{"compound": "Mo1 Nb1 O8 Ta1 V1", "space_group": "Cmm2", "method": "WC", "maximum site-projected spin moment [μ_B]": 1.795}